Computed values

* CoNiAs (space group P-62m), (10-10) surface, 20.8 Å film: SG4 calculated VBM–CBM gap 0.00 eV
* cubic BiNaCs₂Cl₆, O incorporated on the Cl sublattice, substituted fraction x = 1/18: DFT-r2SCAN substitution energy 2.22 eV
* Y5InAl4 (space group P4/mmm), (110) surface, 7.6 Å film: DFT-r2SCAN specific surface energy 1.15 J/m^2
* monoclinic Cr₂GaKO₈ (space group #12), N incorporated on the O sublattice (site 1 of 3), substituted fraction x = 1/24: DFT-r2SCAN calculated max. energy gap near E_F 1.212 eV, calculated HOMO-LUMO gap 0.980 eV
* rhombohedral Hf₂CSe (space group #160), Sn incorporated on the Hf sublattice (site 1 of 2), substituted fraction x = 1/14: r2SCAN+SOC (remark: doubtful: it includes the strain energy of another functional's geometry) substitution energy 5.29 eV
* α-B (space group R-3m), (10-11) surface, 12.0 Å film: r2SCAN+D3(BJ) work function φ 4.71 eV; vs experimental value: B (phase not stated): work function 4.6 eV (mean of literature values, surface cleanliness less certain)
* Pt2Cu (space group P63/mmc), (0001) surface, 6.6 Å film: r2SCAN+D3(BJ)-ATM (remark: doubtful) mean density of states in a window of roughly ±0.2 eV centred on E_F 1.141 states/eV per atom
* CrIr (space group Pmma), (100) surface, 8.3 Å film: DFT-PBEsol specific surface energy 2.89 J/m^2